| Compound | Space group | Case | lab value | Theory | Result |
|---|---|---|---|---|---|
| monoclinic RuPd$_{15}$B$_{8}$ | Cm, No. 8 | - | - | r²SCAN | ρ 9.76 g/cm3; signed distance to the hull of all other phases (positive above) 26 meV/atom; cohesive energy E$_{c}$ 5.14 eV/atom; DOS at E$_{F}$ 0.27 per eV per atom |
| tetragonal La$_{5}$Ga$_{3}$O | P4/ncc, No. 130 | without spin polarization | - | r²SCAN | ρ 6.15 g/cm3; cohesive energy E$_{c}$ 4.61 eV/atom; DOS at E$_{F}$ 0.53 per eV per atom |
| orthorhombic MgHg$_{2}$Te$_{2}$S | Cmc2$_{1}$, No. 36 | - | - | r²SCAN+rVV10 | ρ 6.48 g/cm3; signed distance to the hull of all other phases (positive above) 137 meV/atom; cohesive energy E$_{c}$ 2.43 eV/atom |
| monoclinic Ta$_{3}$Te$_{4}$S$_{2}$ | C2/m, No. 12 | - | - | r²SCAN+D4 | ρ 8.08 g/cm3; signed distance to the hull of all other phases (positive above) 33 meV/atom; DOS at E$_{F}$ 0.33 per eV per atom |
| orthorhombic CoIr$_{2}$ | Immm, No. 71 | - | - | r²SCAN | ρ 18.64 g/cm3; signed distance to the hull of all other phases (positive above) 47 meV/atom; cohesive energy E$_{c}$ 6.28 eV/atom; DOS at E$_{F}$ 1.11 per eV per atom |
| orthorhombic In$_{4}$AsP$_{3}$ | Amm2, No. 38 | - | - | r²SCAN+rVV10 | ρ 4.98 g/cm3; signed distance to the hull of all other phases (positive above) 4 meV/atom; cohesive energy E$_{c}$ 3.39 eV/atom |
| pyrochlore Eu$_{2}$Ru$_{2}$O$_{7}$ | - | - | - | r²SCAN | ρ 7.53 g/cm3; signed distance to the hull of all other phases (positive above) -43 meV/atom; cohesive energy E$_{c}$ 5.51 eV/atom; DOS at E$_{F}$ 0.99 per eV per atom |
| Sc7V9O24 | P1 | - | - | r²SCAN | ρ 4.37 g/cm3; signed distance to the hull of all other phases (positive above) 28 meV/atom; cohesive energy E$_{c}$ 6.61 eV/atom |
| mullite-type Bi$_{2}$Al$_{4}$O$_{9}$ | - | - | density = 6.12 g/cm³ | r²SCAN | ρ 6.21 g/cm3; signed distance to the hull of all other phases (positive above) -27 meV/atom; cohesive energy E$_{c}$ 5.63 eV/atom |
| monoclinic Zn$_{16}$AsSe$_{15}$ | Cm, No. 8 | - | - | r²SCANh | ρ 5.27 g/cm3; signed distance to the hull of all other phases (positive above) 44 meV/atom |
| Ag5Au4 | I4/mmm | - | - | r²SCAN | ρ 14.10 g/cm3; signed distance to the hull of all other phases (positive above) 9 meV/atom; cohesive energy E$_{c}$ 3.18 eV/atom; DOS at E$_{F}$ 0.26 per eV per atom |
| monoclinic Bi$_{7}$VSb$_{24}$Se$_{48}$ | Cm, No. 8 | - | - | r²SCAN+rVV10 | ρ 6.04 g/cm3; signed distance to the hull of all other phases (positive above) 37 meV/atom; cohesive energy E$_{c}$ 3.05 eV/atom |